Relaxed structures from a DFT study of these cases:
- N on O's site with added H near the interface of amorphous SiO2 on amorphous InGaZnO4 (model 2)
- N on O's site near the interface of amorphous SiO2 on amorphous InGaZnO4 (model 2)

They can include metastable forms and reference structures, such as a clean host or a free molecule. Learned potentials proposed many of the starting structures, and made any amorphous part.

A periodic cell (Ga20In20NO149Si35Zn20, charge -1), relaxed in HSE06:
245
Lattice="11 0 0 0 11 0 0 0 26.7144" pbc="T T T"
In 8.366 5.828 0.097
In 0.05 9.013 0.053
O 3.486 9.043 0.119
Zn 9.028 1.106 0.169
O 7.261 3.97 0.443
Zn 10.66 3.519 0.595
O 6.747 7.045 0.774
O 9.796 10.506 0.946
O 6.848 9.633 0.982
Ga 2.6 10.53 1.106
Zn 2.708 7.56 1.242
O 9.789 7.748 1.252
Zn 6.117 0.54 1.471
O 9.537 2.364 1.74
Zn 2.292 2.596 1.706
O 4.008 6.248 1.73
O 1.476 9.181 1.811
O 4.273 10.968 1.815
O 0.942 4.104 2.013
O 1.637 0.86 2.134
O 9.04 5.281 2.063
In 8.548 9.155 2.215
Zn 10.747 6.465 2.313
Zn 10.584 0.712 2.39
In 7.845 3.363 2.506
In 5.767 6.67 2.61
O 1.52 6.826 2.932
N 6.537 1.812 3.037
O 3.442 3.32 3.001
In 2.879 5.262 3.221
O 7.524 7.601 3.471
Ga 4.562 10.241 3.494
O 9 10.719 3.495
O 6.747 5.055 3.648
Ga 1.642 8.579 3.631
In 0.057 3.589 3.805
Ga 8.507 5.912 3.808
O 3.53 8.735 3.754
Zn 4.863 2.365 3.901
O 6.349 10.107 3.868
Ga 7.428 0.634 4.205
Zn 1.915 0.802 4.219
O 0.158 1.62 4.237
O 9.127 4.006 4.371
O 4.443 6.261 4.442
O 10.109 6.623 4.382
O 3.832 0.596 4.515
O 0.917 9.984 4.621
Zn 10.077 0.088 5.141
O 1.534 4.617 5.09
Zn 6.884 8.646 5.148
Ga 5.731 5.118 5.318
O 4.564 3.631 5.526
Ga 3.709 7.711 5.481
O 8.536 1.286 5.576
O 1.775 7.761 5.56
O 4.997 8.998 6.032
Ga 2.792 3.588 6.107
In 0.268 6.299 6.087
O 8.313 9.531 6.131
O 6.621 6.707 6.155
O 2.358 1.79 6.319
O 6.077 0.974 6.408
In 8.97 3.184 6.353
O 7.026 4.205 6.426
In 4.244 0.085 6.537
Ga 1.081 9.468 6.465
O 10.973 10.963 6.917
O 9.534 5.29 7.075
O 3.931 6.672 7.065
Zn 7.763 0.319 7.216
Zn 6.134 2.682 7.32
O 10.823 2.993 7.35
Ga 7.724 5.77 7.324
O 2.658 9.88 7.302
Ga 0.859 1.485 7.4
Zn 5.529 7.729 7.517
O 10.872 8.317 7.473
Ga 9.056 8.816 7.599
O 2.832 4.087 7.873
O 8.057 2.247 8.119
O 1.039 6.065 8.181
Ga 2.937 5.906 8.367
O 8.217 7.369 8.353
Zn 10.86 4.52 8.548
O 4.329 0.612 8.659
O 8.35 10.097 8.797
Zn 3.287 2.477 8.882
O 1.576 1.472 9.1
O 5.397 3.059 9.059
O 7.148 5.261 9.081
O 5.396 8.706 9.104
Ga 0.635 7.8 9.236
In 3.526 9.685 9.192
O 2.532 7.736 9.581
Ga 8.576 2.689 9.796
O 4.109 5.729 9.842
Ga 8.671 6.186 9.828
Ga 5.62 4.654 9.938
Zn 9.813 10.575 10.011
O 9.465 4.385 10.123
O 0.461 9.555 10.073
O 9.914 1.503 10.242
O 10.295 7.064 10.254
In 7.033 8.993 10.283
In 5.246 1.341 10.43
Ga 0.648 1.99 10.563
O 3.657 2.617 10.87
O 1.018 3.774 10.953
O 7.339 2.17 11.109
O 3.458 10.532 11.091
Ga 3.638 7.069 11.151
O 7.837 7.154 11.183
O 6.088 10.643 11.313
O 8.708 9.749 11.535
Ga 2.727 3.886 11.704
O 5.897 4.757 11.769
In 1.536 10.094 11.758
Zn 10.551 4.686 11.909
O 5.229 7.843 11.919
O 0.899 1.083 12.135
In 9.624 7.957 12.243
O 2.953 5.663 12.269
O 2.648 8.243 12.31
In 7.641 0.428 12.41
Zn 6.904 3.395 12.682
In 6.651 6.436 12.771
In 4.356 9.623 12.775
O 10.719 6.31 12.86
Zn 1.412 7.03 13.196
O 0.26 9.062 13.32
O 6.189 1.819 13.495
O 2.63 3.404 13.484
O 10.331 3.452 13.635
O 8.065 4.723 13.566
O 8.126 7.59 13.838
O 2.408 10.473 13.819
O 8.933 0.687 13.887
In 0.957 2.116 13.897
O 5.538 10.469 14.206
In 3.463 5.094 14.275
O 5.276 6.211 14.439
Si 1.101 9.848 14.495
Si 9.165 4.084 14.595
Si 5.602 0.98 14.757
O 0.138 0.057 15.025
O 2.154 6.494 15.092
O 4.163 1.56 15.242
Si 9.501 10.964 15.173
Si 8.143 8.098 15.369
O 8.963 9.47 15.38
O 8.301 3.018 15.464
O 4.01 8.226 15.617
O 1.637 2.454 15.748
Si 5.287 7.237 15.724
O 9.857 5.001 15.767
O 6.582 8.155 15.822
O 1.412 8.901 15.762
O 6.586 1.133 16.052
Si 3.165 2.429 16.139
Si 2.505 7.762 16.051
O 3.865 4.006 16.172
O 9.164 0.768 16.525
Si 7.966 1.841 16.508
O 8.826 7.201 16.505
O 5.089 6.233 16.977
Si 9.392 5.821 17.085
Si 4.647 4.755 17.44
O 2.544 7.504 17.628
O 3.188 1.981 17.677
O 5.916 3.901 17.857
O 8.251 5.04 17.917
O 7.938 2.403 18.022
O 10.546 6.182 18.16
O 0.781 0.806 18.408
Si 7.391 3.825 18.525
O 3.648 4.851 18.675
Si 2.045 1.794 18.793
Si 2.574 7.935 19.183
O 9.897 9.8 19.243
O 1.428 3.203 19.281
O 2.996 9.473 19.41
Si 10.887 0.071 19.557
Si 10.859 6.569 19.709
O 1.126 7.559 19.761
O 2.924 1.093 19.961
O 3.638 7.073 20.015
O 7.356 3.89 20.129
Si 3.81 5.487 20.163
O 9.964 1.165 20.332
O 9.699 7.456 20.428
O 0.151 5.174 20.496
Si 2.591 10.612 20.501
Si 9.312 9.023 20.59
O 0.995 10.524 20.616
Si 1.281 4.019 20.672
O 5.28 5.313 20.728
O 2.674 4.769 21.045
O 7.726 9.091 20.952
Si 6.485 4.472 21.369
O 7.797 0.579 21.839
Si 9.418 0.625 21.768
O 1 2.907 21.802
O 9.852 10.018 21.804
O 3.254 10.456 21.929
O 5.806 3.259 22.178
Si 7.287 10.058 22.216
O 7.347 5.456 22.276
O 5.703 9.886 22.332
O 10.054 1.543 22.922
Si 4.431 10.607 23.005
Si 0.464 2.302 23.195
O 4.88 1.112 23.344
O 9.642 5.111 23.41
O 8.727 7.483 23.356
Si 8.249 5.941 23.53
Si 5.293 2.646 23.565
O 7.928 9.843 23.694
O 1.4 1.264 24.025
O 3.939 3.36 24.146
O 0.419 3.515 24.229
O 0.998 6.008 24.283
O 3.881 9.909 24.334
Si 8.877 8.722 24.396
Si 10.785 4.954 24.514
O 6.475 2.885 24.648
O 3.29 7.349 24.791
O 10.355 9.116 24.826
O 7.554 5.711 24.931
Si 2.124 6.383 25.384
Si 4.024 8.688 25.372
O 5.613 8.442 25.501
Si 1.236 1.29 25.657
Si 3.505 3.526 25.694
O 8.155 8.325 25.81
O 2.831 4.976 25.901
O 10.224 4.966 26.049
O 10.809 1.836 26.172
O 2.395 2.405 26.244
Si 6.427 2.903 26.276
O 1.588 10.842 26.258
O 4.815 3.156 26.6
O 1.365 7.145 26.582
Si 6.756 8.425 26.614
O 7.046 1.447 26.703

A periodic cell (Ga20In20NO149Si35Zn20, charge +2, net moment 1 μB), relaxed in HSE06:
245
Lattice="11 0 0 0 11 0 0 0 26.7144" pbc="T T T"
In 8.291 5.538 0.012
In 0.026 8.982 0.049
O 6.924 1.295 0.096
O 3.544 9.062 0.123
Zn 8.982 1.032 0.158
Zn 10.629 3.457 0.57
O 7.171 3.772 0.558
O 6.74 6.773 0.721
Zn 5.866 10.937 0.816
Ga 2.559 10.532 1.044
O 6.824 9.312 1.052
O 9.78 10.512 1.072
Zn 2.711 7.565 1.204
O 9.851 7.777 1.34
Zn 2.28 2.665 1.628
O 9.454 2.283 1.687
O 3.967 6.204 1.696
O 4.252 0.034 1.755
O 1.47 9.207 1.78
O 0.87 4.147 1.974
O 9.028 5.204 2.014
O 1.739 0.896 2.117
Zn 10.743 0.791 2.246
Zn 10.792 6.369 2.204
In 8.642 9.129 2.286
In 5.748 6.538 2.543
In 7.872 3.221 2.597
O 1.523 6.87 2.9
O 3.291 3.344 3.076
In 2.844 5.322 3.24
N 6.298 1.761 3.377
O 7.444 7.552 3.448
O 6.384 0.403 3.475
Ga 4.454 10.405 3.453
O 6.731 4.939 3.621
Ga 1.651 8.624 3.584
Ga 8.517 5.822 3.734
O 3.587 8.807 3.654
In 0.081 3.694 3.826
O 8.878 10.505 3.799
O 0.145 1.681 4.048
Zn 4.607 2.446 4.094
Zn 1.932 0.946 4.307
O 9.099 3.914 4.346
O 10.092 6.538 4.334
O 4.467 6.263 4.413
O 1.018 10.072 4.584
O 3.86 0.62 4.651
Zn 10.316 0.193 5.048
Ga 7.639 0.099 5.096
O 1.49 4.732 5.104
Zn 6.935 8.249 5.186
Ga 5.727 5.078 5.321
Ga 3.737 7.754 5.407
O 1.797 7.816 5.476
O 4.504 3.677 5.634
O 5.157 9.021 5.756
O 8.845 1.26 5.893
In 0.212 6.388 6.117
O 8.064 9.481 6.117
O 2.208 1.941 6.176
Ga 2.692 3.714 6.171
O 6.552 6.613 6.209
O 6.357 0.836 6.385
In 9.074 3.28 6.43
O 7.05 4.156 6.378
Ga 1.168 9.499 6.433
In 4.484 10.949 6.594
O 0.099 10.986 6.892
O 9.528 5.325 7.023
O 3.914 6.808 7.026
O 2.806 9.816 7.226
Zn 6.195 2.689 7.343
Ga 7.738 5.734 7.343
Ga 0.884 1.537 7.432
O 10.844 8.364 7.359
O 10.876 3.065 7.489
Zn 5.533 7.729 7.559
Ga 9.024 8.859 7.575
Zn 8.099 0.611 7.685
O 2.778 4.212 7.922
O 8.062 2.451 8.231
O 1.029 6.166 8.18
O 8.186 7.393 8.282
Ga 2.943 6.066 8.379
O 4.398 0.672 8.579
Zn 0.108 4.513 8.776
O 8.472 10.129 8.8
Zn 3.331 2.589 8.88
O 5.378 3.104 9.021
O 5.441 8.894 8.988
O 1.683 1.487 9.082
O 7.188 5.262 9.078
Ga 0.633 7.88 9.221
In 3.503 9.762 9.208
O 2.548 7.784 9.548
O 4.212 5.866 9.772
Ga 8.691 6.244 9.816
Ga 8.626 2.797 9.934
Ga 5.64 4.691 9.936
O 0.533 9.64 10.021
Zn 9.828 10.577 10.147
O 9.959 1.539 10.165
O 9.497 4.474 10.187
O 10.26 7.202 10.205
In 6.912 8.954 10.427
In 5.236 1.391 10.451
Ga 0.697 2.001 10.526
O 1.023 3.84 10.798
O 3.677 2.699 10.854
O 7.346 2.2 11.141
O 3.473 10.617 11.077
Ga 3.691 7.107 11.154
O 7.837 7.15 11.184
O 6.068 10.703 11.307
O 8.655 9.758 11.556
Ga 2.702 3.944 11.68
O 5.903 4.785 11.753
O 5.304 7.939 11.842
In 1.555 10.142 11.765
Zn 10.561 4.691 11.959
O 0.915 1.136 12.111
O 2.999 5.703 12.23
In 9.618 7.982 12.273
O 2.708 8.291 12.282
In 7.565 0.435 12.5
Zn 6.889 3.428 12.712
In 6.675 6.431 12.801
O 10.779 6.36 12.792
In 4.34 9.674 12.807
Zn 1.451 7.09 13.202
O 0.295 9.092 13.288
O 2.529 3.468 13.437
O 6.147 1.871 13.504
O 10.316 3.487 13.61
O 8.06 4.757 13.559
O 8.142 7.598 13.833
O 2.424 10.498 13.804
O 8.973 0.718 13.853
In 0.918 2.13 13.915
O 5.604 10.512 14.166
In 3.437 5.093 14.292
O 5.243 6.252 14.394
Si 1.116 9.874 14.493
Si 9.154 4.11 14.597
Si 5.59 1.015 14.775
O 0.149 0.088 14.996
O 2.157 6.534 15.067
O 4.131 1.543 15.235
Si 9.507 10.987 15.156
O 8.967 9.492 15.33
O 8.298 3.021 15.432
Si 8.149 8.116 15.37
O 4.008 8.259 15.605
O 1.631 2.478 15.74
Si 5.277 7.255 15.707
O 9.844 5.027 15.755
O 6.581 8.162 15.791
O 1.415 8.926 15.751
O 6.582 1.162 16.052
Si 2.508 7.787 16.057
Si 3.15 2.418 16.157
O 3.861 3.991 16.157
O 9.164 0.781 16.504
Si 7.971 1.861 16.506
O 8.841 7.233 16.503
O 5.066 6.228 16.935
Si 9.389 5.843 17.087
Si 4.643 4.753 17.428
O 2.541 7.516 17.625
O 3.169 1.946 17.682
O 5.92 3.907 17.831
O 8.235 5.068 17.905
O 7.961 2.429 18.008
O 10.55 6.184 18.152
O 0.757 0.778 18.416
Si 7.39 3.842 18.511
O 3.641 4.838 18.658
Si 2.025 1.762 18.802
Si 2.571 7.918 19.194
O 1.408 3.179 19.264
O 9.874 9.771 19.252
O 2.978 9.455 19.438
Si 10.858 0.047 19.564
Si 10.853 6.549 19.709
O 1.13 7.524 19.772
O 2.896 1.07 19.982
O 3.648 7.05 20.005
O 7.346 3.877 20.114
Si 3.789 5.461 20.155
O 9.919 1.127 20.343
O 9.694 7.425 20.439
O 0.116 5.144 20.488
Si 2.554 10.589 20.52
Si 1.254 3.999 20.648
Si 9.297 8.987 20.592
O 0.958 10.507 20.635
O 5.239 5.245 20.751
O 2.64 4.753 21.029
O 7.708 9.036 20.956
Si 6.489 4.458 21.356
Si 9.385 0.584 21.779
O 0.973 2.887 21.786
O 9.815 9.976 21.83
O 7.768 0.524 21.899
O 3.193 10.426 21.968
O 5.896 3.252 22.25
O 7.357 5.49 22.211
Si 7.256 9.993 22.211
O 5.667 9.848 22.299
O 10.023 1.516 22.93
Si 4.415 10.578 22.981
Si 0.441 2.262 23.157
O 4.858 1.085 23.328
O 9.613 4.978 23.396
O 8.829 7.386 23.407
Si 8.254 5.869 23.488
Si 5.303 2.601 23.573
O 7.838 9.708 23.714
O 1.367 1.208 23.996
O 3.951 3.336 24.151
O 0.445 3.451 24.242
O 0.946 5.979 24.293
Si 8.866 8.658 24.399
O 3.95 9.892 24.363
Si 10.77 4.878 24.484
O 6.433 2.748 24.743
O 3.246 7.332 24.805
O 7.497 5.594 24.863
O 10.29 9.195 24.873
Si 2.083 6.352 25.377
Si 4.033 8.642 25.357
O 5.609 8.309 25.529
Si 1.184 1.253 25.61
Si 3.45 3.493 25.667
O 8.185 8.175 25.826
O 2.793 4.946 25.897
O 10.199 4.884 26.028
O 10.759 1.762 26.187
O 2.322 2.383 26.221
O 1.54 10.807 26.23
Si 6.305 2.762 26.35
O 4.71 3.072 26.649
O 1.341 7.125 26.589
Si 6.782 8.155 26.591

A periodic cell (Ga20In20NO149Si35Zn20, charge +3, net moment 2 μB), relaxed in HSE06:
245
Lattice="11 0 0 0 11 0 0 0 26.7144" pbc="T T T"
O 6.852 1.263 0.093
O 3.477 9.013 0.12
In 10.945 9.084 0.104
Zn 8.834 0.993 0.186
Zn 10.53 3.371 0.412
O 7.155 3.785 0.477
O 6.658 6.779 0.695
O 6.867 9.339 1.014
Zn 5.834 10.946 0.968
Ga 2.564 10.436 1.071
O 9.703 10.557 1.171
Zn 2.676 7.58 1.265
O 9.889 7.829 1.41
Zn 2.259 2.725 1.483
Zn 10.99 6.191 1.493
O 9.365 2.309 1.643
O 0.766 4.097 1.773
O 3.942 6.245 1.754
O 1.394 9.151 1.794
O 9.023 5.332 1.935
O 4.257 10.713 1.94
O 1.744 0.905 1.977
Zn 10.75 0.914 2.104
In 8.607 9.146 2.364
In 7.972 3.514 2.525
In 5.755 6.564 2.557
O 1.28 6.68 2.933
O 6.507 0.871 3.025
O 3.169 3.378 3.002
N 6.315 2.074 3.14
In 2.874 5.389 3.327
O 7.436 7.599 3.384
O 6.834 5.035 3.621
Ga 1.323 8.428 3.619
In 0.241 3.7 3.735
Ga 8.675 6.047 3.662
O 3.205 8.606 3.675
Ga 4.346 10.037 3.652
Zn 1.861 0.71 3.982
O 0.18 1.667 3.987
Zn 4.47 2.42 4.002
O 8.53 10.481 3.964
O 9.293 4.071 4.296
O 3.73 0.6 4.447
O 4.502 6.279 4.455
O 0.777 10.002 4.565
O 9.816 6.948 4.712
Zn 10.175 0.215 4.9
O 1.546 4.71 5.092
O 5.205 9.19 5.081
Zn 6.981 8.233 5.16
Ga 5.825 5.06 5.289
Ga 3.698 7.8 5.371
Ga 7.523 0.06 5.482
O 4.53 3.72 5.461
O 1.676 7.797 5.552
O 8.863 1.265 5.944
O 6.089 1.044 6.095
Ga 2.801 3.801 6.162
In 0.133 6.463 6.215
In 9.15 3.326 6.329
O 6.557 6.61 6.252
O 7.873 9.435 6.335
O 2.529 1.966 6.364
O 7.118 4.135 6.37
Ga 1.085 9.524 6.441
In 4.137 0.453 6.542
O 0.097 0.13 6.925
O 3.936 7.107 7.062
O 2.786 9.92 7.105
O 9.569 5.285 7.179
Ga 1.054 1.605 7.435
Zn 6.433 2.537 7.395
O -0.001 3.093 7.365
Ga 7.76 5.688 7.373
O 10.811 8.447 7.449
Ga 8.963 8.863 7.699
Zn 5.689 7.552 7.768
Zn 9.272 0.781 7.897
O 2.954 4.38 7.867
O 8.254 2.454 8.209
O 1.035 6.196 8.204
O 8.143 7.368 8.346
Ga 2.964 6.214 8.369
O 4.447 0.637 8.583
Zn 0.001 4.565 8.704
Zn 3.397 2.778 8.905
O 8.653 10.224 8.855
O 5.461 3.067 8.979
O 1.798 1.605 9.1
O 7.204 5.224 9.107
O 5.515 8.846 9.06
In 3.596 9.739 9.114
Ga 0.627 7.922 9.258
O 2.561 7.836 9.517
O 4.305 5.957 9.729
Ga 8.694 6.231 9.866
O 10.026 1.519 10.01
Ga 8.639 2.807 9.963
Ga 5.64 4.65 9.956
O 0.561 9.666 10.061
O 9.534 4.469 10.211
O 10.253 7.227 10.226
In 5.223 1.351 10.436
Zn 9.85 10.526 10.354
Ga 0.732 2.017 10.518
In 6.909 8.928 10.562
O 3.816 2.841 10.844
O 1.059 3.833 10.842
O 3.53 10.621 11.021
O 7.395 2.185 11.168
Ga 3.775 7.106 11.183
O 7.866 7.118 11.248
O 6.074 10.712 11.362
Ga 2.722 3.953 11.717
O 8.634 9.729 11.665
O 5.92 4.789 11.763
In 1.632 10.15 11.752
O 5.363 7.942 11.91
Zn 10.61 4.687 11.982
O 0.91 1.129 12.094
O 3.054 5.709 12.24
In 9.647 7.951 12.34
O 2.771 8.3 12.261
In 7.525 0.433 12.603
Zn 6.898 3.421 12.711
O 10.843 6.353 12.803
In 4.38 9.7 12.81
In 6.714 6.394 12.865
Zn 1.509 7.105 13.201
O 0.353 9.081 13.28
O 2.559 3.455 13.458
O 6.136 1.901 13.551
O 10.338 3.488 13.617
O 8.081 4.742 13.559
O 9.024 0.733 13.848
O 2.466 10.509 13.784
In 0.925 2.122 13.913
O 8.183 7.557 13.888
O 5.657 10.531 14.174
In 3.461 5.083 14.322
O 5.269 6.234 14.433
Si 1.16 9.875 14.484
Si 9.172 4.104 14.606
Si 5.6 1.026 14.82
O 0.184 0.083 14.981
O 2.189 6.545 15.063
Si 9.543 10.989 15.154
O 4.134 1.51 15.29
O 8.979 9.502 15.312
O 8.32 3.006 15.428
Si 8.184 8.114 15.411
O 4.046 8.253 15.641
O 1.627 2.462 15.74
Si 5.304 7.237 15.749
O 1.466 8.943 15.748
O 9.842 5.036 15.758
O 6.615 8.136 15.834
O 6.612 1.155 16.078
Si 2.537 7.788 16.069
Si 3.137 2.403 16.183
O 3.853 3.974 16.172
O 9.202 0.777 16.505
Si 8.006 1.855 16.512
O 8.908 7.267 16.549
O 5.069 6.206 16.968
Si 9.394 5.84 17.102
Si 4.638 4.727 17.447
O 2.531 7.496 17.632
O 3.13 1.948 17.711
O 5.91 3.864 17.828
O 8.196 5.084 17.874
O 8.003 2.436 18.006
O 10.549 6.122 18.186
O 0.716 0.768 18.433
Si 7.39 3.836 18.491
O 3.626 4.806 18.669
Si 1.983 1.751 18.826
Si 2.554 7.896 19.203
O 1.362 3.161 19.302
O 9.833 9.753 19.263
O 2.954 9.436 19.443
Si 10.819 0.028 19.575
Si 10.84 6.525 19.733
O 1.112 7.506 19.781
O 2.854 1.053 20
O 3.625 7.023 20.016
O 7.345 3.858 20.091
Si 3.765 5.434 20.165
O 9.875 1.102 20.362
O 9.675 7.403 20.449
O 0.097 5.137 20.541
Si 2.517 10.566 20.523
Si 9.266 8.959 20.601
O 0.921 10.48 20.641
Si 1.226 3.985 20.683
O 5.216 5.209 20.755
O 2.623 4.725 21.049
O 7.677 8.988 20.971
Si 6.487 4.439 21.325
Si 9.331 0.552 21.789
O 0.933 2.892 21.839
O 9.774 9.949 21.847
O 7.714 0.474 21.918
O 3.159 10.399 21.968
O 7.375 5.506 22.121
O 5.931 3.226 22.237
Si 7.214 9.938 22.223
O 5.628 9.768 22.319
O 9.954 1.494 22.943
Si 4.382 10.53 22.976
Si 0.373 2.23 23.177
O 4.866 1.032 23.309
O 9.599 4.951 23.36
Si 8.246 5.859 23.413
O 8.871 7.361 23.399
Si 5.315 2.55 23.533
O 7.795 9.652 23.733
O 1.298 1.151 23.987
O 3.951 3.278 24.103
O 0.354 3.393 24.306
O 0.939 5.927 24.317
Si 8.845 8.622 24.401
O 3.876 9.852 24.355
Si 10.733 4.859 24.465
O 6.426 2.705 24.721
O 7.426 5.564 24.747
O 3.193 7.282 24.879
O 10.238 9.205 24.921
Si 2.068 6.254 25.424
Si 3.99 8.615 25.357
O 5.576 8.337 25.529
Si 1.151 1.159 25.597
Si 3.442 3.405 25.611
O 8.159 8.066 25.812
O 2.792 4.849 25.891
O 10.134 4.924 26.013
O 10.723 1.635 26.216
O 2.306 2.298 26.16
O 1.509 10.721 26.239
Si 6.281 2.732 26.321
O 4.681 3.004 26.626
In 8.18 5.58 26.608
Si 6.753 8.175 26.584
O 1.298 6.918 26.702

A periodic cell (Ga20In20NO149Si35Zn20, charge +4, net moment 1 μB), relaxed in HSE06:
245
Lattice="11 0 0 0 11 0 0 0 26.7144" pbc="T T T"
O 6.858 1.262 0.103
O 3.502 9.02 0.115
In 10.955 9.085 0.108
Zn 8.838 0.993 0.186
Zn 10.537 3.372 0.402
O 7.163 3.783 0.473
O 6.65 6.772 0.689
O 6.869 9.331 1.005
Zn 5.838 10.939 0.96
Ga 2.583 10.437 1.067
Zn 2.696 7.588 1.24
O 9.707 10.556 1.177
O 9.914 7.834 1.431
Zn 2.276 2.733 1.481
Zn 0 6.185 1.484
O 9.377 2.313 1.646
O 0.776 4.101 1.767
O 3.936 6.254 1.776
O 1.421 9.144 1.796
O 9.021 5.338 1.943
O 4.272 10.703 1.949
O 1.763 0.908 1.975
Zn 10.771 0.92 2.078
In 8.601 9.14 2.347
In 7.976 3.517 2.515
In 5.763 6.555 2.555
O 6.518 0.879 3.038
O 3.141 3.382 3.038
O 1.249 6.671 2.973
N 6.319 2.081 3.145
In 2.862 5.401 3.335
O 7.435 7.596 3.381
O 6.838 5.034 3.636
Ga 1.323 8.43 3.61
In 0.249 3.685 3.72
Ga 8.677 6.046 3.668
O 3.203 8.61 3.703
Ga 4.361 10.031 3.658
Zn 1.867 0.7 3.971
O 0.185 1.654 3.989
Zn 4.476 2.428 4
O 8.516 10.442 3.978
O 9.306 4.063 4.297
O 3.736 0.6 4.444
O 4.51 6.27 4.474
O 0.776 9.993 4.574
O 9.747 6.947 4.791
Zn 10.168 0.196 4.87
O 1.526 4.707 5.118
O 5.222 9.185 5.091
Zn 7.018 8.229 5.16
Ga 5.836 5.063 5.303
Ga 3.699 7.794 5.369
Ga 7.518 0.04 5.479
O 4.546 3.709 5.488
O 1.662 7.789 5.574
O 8.865 1.245 5.936
O 6.095 1.035 6.092
Ga 2.804 3.793 6.155
In 0.142 6.435 6.209
In 9.153 3.308 6.311
O 6.58 6.624 6.299
O 2.535 1.959 6.38
O 7.136 4.151 6.384
O 7.882 9.426 6.371
Ga 1.089 9.505 6.447
In 4.143 0.449 6.526
O 0.083 0.097 6.947
O 3.908 7.096 7.061
O 2.788 9.927 7.112
O 9.597 5.245 7.198
Ga 1.055 1.569 7.43
Zn 6.421 2.542 7.363
O 10.981 3.041 7.389
Ga 7.797 5.694 7.397
O 10.841 8.443 7.52
Zn 5.648 7.55 7.744
Ga 8.998 8.867 7.707
Zn 9.249 0.756 7.874
O 2.919 4.37 7.87
O 8.235 2.425 8.201
O 1.022 6.195 8.257
Ga 2.948 6.199 8.367
O 8.304 7.335 8.413
O 4.463 0.649 8.572
Zn 0.012 4.532 8.677
Zn 3.391 2.762 8.88
O 8.627 10.207 8.889
O 5.46 3.082 8.954
O 5.521 8.837 9.041
O 1.803 1.562 9.101
O 7.199 5.256 9.128
In 3.611 9.758 9.099
Ga 0.649 7.903 9.299
O 2.576 7.857 9.525
O 4.29 5.955 9.72
Ga 8.603 2.789 9.944
Ga 5.627 4.654 9.94
Ga 8.703 6.206 9.927
O 10.013 1.537 10.033
O 0.493 9.618 10.144
O 9.502 4.447 10.226
In 5.232 1.381 10.412
O 10.371 7.121 10.429
Zn 9.833 10.583 10.367
Ga 0.738 2.008 10.499
In 6.936 8.978 10.508
O 3.823 2.883 10.823
O 1.051 3.826 10.819
O 3.526 10.654 11.003
O 7.354 2.197 11.16
Ga 3.793 7.125 11.153
O 7.904 7.178 11.267
O 6.059 10.724 11.348
Ga 2.717 3.984 11.692
O 5.913 4.823 11.749
O 8.61 9.796 11.686
In 1.646 10.17 11.747
Zn 10.546 4.532 11.947
O 5.385 7.956 11.886
O 0.892 1.132 12.088
O 3.02 5.749 12.228
O 2.804 8.34 12.231
In 9.594 8.081 12.393
O 10.888 6.355 12.545
In 7.473 0.468 12.628
Zn 6.869 3.447 12.699
In 6.708 6.418 12.849
In 4.411 9.728 12.769
Zn 1.583 7.147 13.165
O 0.363 8.98 13.318
O 2.541 3.478 13.431
O 8.099 4.744 13.518
O 6.103 1.948 13.56
O 10.362 3.532 13.637
O 9.008 0.778 13.833
O 2.433 10.501 13.77
In 0.941 2.114 13.905
O 8.241 7.496 13.917
O 5.664 10.568 14.153
In 3.452 5.079 14.325
O 5.26 6.227 14.411
Si 1.146 9.86 14.496
Si 9.158 4.123 14.61
Si 5.58 1.058 14.825
O 0.155 0.069 14.942
O 2.15 6.565 15.015
Si 9.515 0.011 15.132
O 8.94 9.521 15.242
O 4.106 1.512 15.289
O 8.326 3.021 15.431
Si 8.182 8.12 15.423
O 4.03 8.235 15.621
O 1.611 2.474 15.73
O 9.809 5.109 15.726
Si 5.293 7.227 15.734
O 6.603 8.131 15.786
O 1.464 8.958 15.774
O 6.599 1.185 16.075
Si 2.523 7.783 16.066
Si 3.117 2.409 16.193
O 3.834 3.98 16.17
O 9.183 0.777 16.493
Si 7.999 1.869 16.518
O 8.908 7.323 16.591
O 5.068 6.198 16.951
Si 9.376 5.87 17.11
Si 4.632 4.725 17.45
O 2.526 7.46 17.618
O 3.109 1.952 17.713
O 5.906 3.854 17.81
O 8.168 5.1 17.843
O 8.012 2.453 18.005
O 10.538 6.109 18.189
O 0.703 0.77 18.436
Si 7.381 3.849 18.487
O 3.628 4.804 18.673
Si 1.969 1.748 18.839
Si 2.55 7.886 19.191
O 1.357 3.16 19.314
O 9.822 9.753 19.265
O 2.944 9.429 19.409
Si 10.812 0.023 19.583
Si 10.834 6.52 19.74
O 1.108 7.498 19.766
O 2.851 1.041 19.997
O 3.625 7.022 20.005
O 7.34 3.877 20.082
Si 3.763 5.435 20.172
O 9.878 1.1 20.375
O 9.671 7.401 20.448
O 0.091 5.135 20.546
Si 2.517 10.549 20.51
Si 9.263 8.958 20.607
O 0.921 10.462 20.632
Si 1.222 3.986 20.695
O 5.213 5.213 20.762
O 7.677 8.984 20.98
O 2.618 4.731 21.053
Si 6.489 4.448 21.329
Si 9.333 0.547 21.802
O 7.717 0.469 21.933
O 0.933 2.895 21.853
O 9.778 9.944 21.851
O 3.168 10.369 21.948
O 7.385 5.513 22.113
O 5.942 3.231 22.238
Si 7.218 9.932 22.236
O 5.633 9.758 22.332
O 9.958 1.488 22.956
Si 4.381 10.526 22.966
Si 0.375 2.228 23.188
O 4.854 1.035 23.282
O 9.603 4.943 23.362
Si 8.253 5.856 23.41
O 8.887 7.354 23.404
Si 5.317 2.545 23.526
O 7.801 9.643 23.744
O 1.307 1.15 23.993
O 3.957 3.278 24.103
O 0.353 3.387 24.323
O 0.944 5.924 24.32
O 3.872 9.859 24.35
Si 8.855 8.614 24.407
Si 10.736 4.858 24.468
O 6.425 2.685 24.72
O 7.423 5.557 24.738
O 3.196 7.284 24.881
O 10.243 9.203 24.93
Si 3.999 8.618 25.345
Si 2.075 6.251 25.422
O 5.585 8.336 25.51
Si 1.164 1.156 25.602
Si 3.451 3.406 25.611
O 8.17 8.046 25.82
O 2.8 4.849 25.894
O 10.138 4.932 26.019
O 10.738 1.626 26.234
O 2.318 2.296 26.166
O 1.519 10.716 26.244
Si 6.285 2.728 26.32
O 4.688 3.007 26.631
In 8.179 5.579 26.596
Si 6.754 8.165 26.574
O 1.309 6.914 26.708
